- HfO2 (Pca21), vacancy of Hf, charge -1, spin 1/2, about C1 symmetry, nucleus: O with 1 O at 1.32 Å and 2 Hf at 2.26 to 2.39 Å, 1.32 Å from the atom with the most spin: HSE (remark: the state is in doubt; the electron may be partly the host's own) principal component of A(¹⁷O) with the smallest absolute value 18.1 MHz, oxygen-17 hyperfine interaction tensor eigenvalue with the middle absolute value 22.7 MHz, ¹⁷O A-tensor eigenvalue of largest magnitude -156 MHz, core contribution to the ¹⁷O Fermi contact term 46.9 MHz